compound; system; functional; remark; result
sphalerite-type ZnS(110) with one H₂S for each top-layer Zn, one third of them dissociated into SH and H; "surface S atom (bonded to Zn, and to Ti of the adsorbate; accepting 2 H bonds from S; 0.1 Å below the adsorbate-free surface's top heavy atom) beside the adsorbed product of the step S-H* + TiCl4 → S-TiCl3* + HCl, adsorption density 0.82 nm⁻²"; PBEsol ΔSCF on r²SCAN+rVV10 geometries; "its lab check passed, but had no case like this; the surface is metastable, as it has a lower form; the product may have lower forms"; "S 2p3/2 binding energy (referenced to the vacuum level of the adsorbate-free surface, calibrated to one measured line) 166.37 eV; XPS chemical shift of S 2p3/2 from the substrate component -0.10 eV"
α-cristobalite SiO₂(101) slab terminated by 2.4 Me3SiO and 2.4 OH groups per nm² of surface; S atom (bonded to C and Si of the surface) of reacted atomic S (turned into CH3S (with CH3 from the slab, on Si)), adsorption density 0.61 nm⁻²; r²SCAN ΔSCF on r²SCAN+rVV10 geometries; "its lab check passed, but had no case like this; one of several forms of this termination; other products may be lower"; S 2p3/2 binding energy (referenced to the vacuum level of the adsorbate-free surface, calibrated to one measured line) 167.21 eV
non-passivated (11-20) surface of 4H-SiC; S atom (bonded to H and C, and to Si of the surface) of intact adsorbed EtSH, adsorption density 0.93 nm⁻²; PBEsol ΔSCF on r²SCAN+rVV10 geometries; "its lab check passed, but had no case like this; at best metastable, as a reacted form is lower"; S 2p3/2 binding energy (referenced to the vacuum level of the adsorbate-free surface, calibrated to one measured line) 169.64 eV